DFT results

freestanding (2̄01)-oriented film of θ-phase Al₂O₃ (C2/m, 10 cation layers thick), indices defined for lattice constants 11.8, 2.9, 5.6 Å, nothing adsorbed by r2SCAN+rVV10 (remark: not checked against measurements) => surface energy γ (mean of both faces) 1.6 J m-2, energy relative to the bulk α (corundum, R-3c) phase 286.6 meV per cation, energy of the crystal that it was cut from relative to the bulk α (corundum, R-3c) phase 76.9 meV per cation, absolute vacuum-level difference between the two surfaces 0.00 eV
nitrogen–tellurium neutral-atom pair in isolation, lowest electronic state found, relative to the separated-atom limit by scalar-relativistic Hartree-Fock (remark: not checked against measurements) => interatomic potential at 1.6 Å 2.390 eV, interatomic potential at 1.8 Å 0.356 eV
the gas-phase dissociation CoH2F → CoHF + H by ωB97M-V//ωB97X-D3(BJ) (remark: not checked against measurements; a ground state's spin is unsure; a species has a lower, rearranged form) => BDE at 0 K 0.70 eV
reaction Ru(Me-amd)2(CO)2* → Ru(Me-amd)2(CO)* + CO* on Ru(0001) precovered with 12.6 Si per nm², 1.59 nm² cell, Me-amd: N,N'-dimethylacetamidinate by rev-vdW-DF2 (remark: this method missed its lab check on clean surfaces' barriers; the layer has a lower arrangement that the search missed; the surface itself rearranges; the layer rearranges into a lower form than its reference; the search may have missed a lower arrangement of the layer; DFT didn't follow the whole path; it binds differently on the clean surface) => change in apparent activation energy relative to the clean surface, both measured from the gas phase 2.79 eV
interstitial H in the W(110) subsurface, H areal density 1.8 nm⁻², energetically preferred site between 2.15 and 4.3 Å deep by BEEF-vdW on rescaled rev-vdW-DF2 geometries (remark: the same calculation in rev-vdW-DF2 missed its lab check on pure metals) => energy change per hydrogen atom absorbed from H₂ gas (negative if energy is released) 1.12 eV, energy relative to adsorbed H 1.71 eV
Be-doped polar orthorhombic ZrO₂ (Pca2₁) with Be on 6.25% of cation sites and charge-compensating vacancies on 3.12% of O sites, zero stress, one Zr₃₀Be₂O₆₂ special quasirandom structure (SQS) by HSE06 on r2SCAN+rVV10 geometries (remark: not checked against measurements) => calculated bandgap energy (counting any defect levels) 5.1 eV
polar dissociation of an isolated RuF₂(OH) molecule to RuF(OH)⁺ and F⁻ by electron impact by B2GP-PLYP-D3(BJ)//ωB97X-D3(BJ) (remark: not checked against measurements; a ground state's spin is unsure) => thermochemical threshold at 0 K 9.59 eV
reaction [Co(H₂O)₆]²⁺ + S₂O₃²⁻ ⇌ [Co(S₂O₃)(H₂O)₅] + H₂O in aqueous solution, ligand, in any protonation state: thiosulfate by PBE0-D3(BJ)/SMD//B3LYP-D4 with no outer waters (remark: the same calculation in ωB97M-V/SMD missed its lab check; the method's mean absolute error on like measurements is 8.8 log units) => log10 of the stability constant at 25 °C 12.8